DFT results

Calculations on NiPtFe2 (space group Cmmm) (+3% (010) biaxial strain) with r2SCAN yield a net magnetic moment μ of 1.78 Bohr magnetons per atom.
With PBE, we obtain for NiLaMg4 (space group P-62m) a net magnetic moment μ of 0.00 Bohr magnetons per atom.
With PBE, we obtain for Al2IrMn (space group P4/mmm) a net magnetic moment μ of 0.41 Bohr magnetons per atom.
With LDA, we obtain for ordered Ta0.5Nb0.5Co2 (space group F-43m) (opposite spins on successive (001) layers) a net magnetic moment μ of 0.00 Bohr magnetons per atom.
Calculations on Sc2RuBiO6 (space group R3) with PBEsol yield a net magnetic moment μ of 0.10 Bohr magnetons per atom.
Calculations on CoCu (space group P2/m) with LDA yield a net magnetic moment μ of 0.73 Bohr magnetons per atom.
With SCAN, we obtain for Al2RuBiO6 (space group R3) (at the lattice parameters of BiRuFe2O6) a net magnetic moment μ of 0.00 Bohr magnetons per atom.
With PBEsol, we obtain for CrTaC2 (space group R-3m) (spins alternating (10-11) planes) a net magnetic moment μ of 0.00 Bohr magnetons per atom.
With optB88-vdW, we obtain for VMgSrO4 (space group I4mm) (external pressure of 15 GPa) a net magnetic moment μ of 0.12 Bohr magnetons per atom.
With PBE, we obtain for NiVBa2O6 (space group P4/mmm) a net magnetic moment μ of 0.14 Bohr magnetons per atom.
Calculations on MnRb2Se2 (space group Ibam) (at the lattice parameters of Rb2MnS2) with PBE yield a net magnetic moment μ of 1.00 Bohr magnetons per atom.
With PBEsol, we obtain for NbFeSe4 (space group P2/m) (external pressure of 2 GPa) a net magnetic moment μ of 0.00 Bohr magnetons per atom.
With r2SCAN, we obtain for cubic FeKRb2F6 (at the lattice parameters of Rb2KScF6) a net magnetic moment μ of 0.50 Bohr magnetons per atom.
With PBE+D3(BJ), we obtain for VW3S4Se4 (space group P-6m2) a net magnetic moment μ of 0.06 Bohr magnetons per atom.
With r2SCAN, we obtain for Ni2Mn3O7 (space group Cmcm) a net magnetic moment μ of 1.31 Bohr magnetons per atom.
With PBE+U, we obtain for ScV3FeO8 (space group Cmc21) a net magnetic moment μ of 0.15 Bohr magnetons per atom.
With PBE+U, we obtain for LiCdFeF6 (space group P-31c) a net magnetic moment μ of 0.00 Bohr magnetons per atom.
Calculations on Mn2YLaO6 (space group P-3m1) with r2SCAN yield a net magnetic moment μ of 0.80 Bohr magnetons per atom.
Calculations on Ba2MnSnO6 (space group P-3m1) (-1% uniaxial strain along [0001]) with PBE yield a net magnetic moment μ of 0.30 Bohr magnetons per atom.
Calculations on 2H-NiAgO2 (space group P63/mmc) (at the lattice parameters of AuNiO2) with r2SCAN yield a net magnetic moment μ of 0.25 Bohr magnetons per atom.
Calculations on SnVSe4 (space group P2/m) (uniaxial [010] strain of -1.5%) with rVV10 yield a net magnetic moment μ of 0.00 Bohr magnetons per atom.
With r2SCAN, we obtain for MnFePd3Ni3 (space group Amm2) (+3% biaxial strain in the (001) plane) a net magnetic moment μ of 1.31 Bohr magnetons per atom.
With PBE, we obtain for Ga4Ni9Y (space group I4/mcm) a net magnetic moment μ of 0.00 Bohr magnetons per atom.
With LDA, we obtain for NiPS3 (space group C2/m) (+0.75% biaxial strain in the (001) plane) a net magnetic moment μ of 0.00 Bohr magnetons per atom.
Calculations on ReMnCa3Se7 (space group I4mm) with PBEsol yield a net magnetic moment μ of 0.34 Bohr magnetons per atom.
With WC, we obtain for HfFe6Ge6-type Sn6Mn6Lu (-1% (0001) biaxial strain) a net magnetic moment μ of 1.01 Bohr magnetons per atom.
With PBEsol, we obtain for RuTiPb2O6 (space group I4/m) a net magnetic moment μ of 0.20 Bohr magnetons per atom.
With PBE, we obtain for FeZr5As3 (space group P63/mcm) a net magnetic moment μ of 0.16 Bohr magnetons per atom.
Calculations on Ni2CoRu (space group Cc) (uniaxial [100] strain of +2.4%) with PBE yield a net magnetic moment μ of 0.77 Bohr magnetons per atom.
Calculations on CoRh (space group P-6m2) (-2% (0001) biaxial strain) with MS2 yield a net magnetic moment μ of 1.32 Bohr magnetons per atom.
With WC, we obtain for NiCuF4 (space group Cmmm) (under uniaxial strain of +3% in the [100] direction, other dimensions fixed) a net magnetic moment μ of 0.33 Bohr magnetons per atom.
Calculations on Fe2NbTa3C (space group Fd-3m) with PBE yield a net magnetic moment μ of 0.45 Bohr magnetons per atom.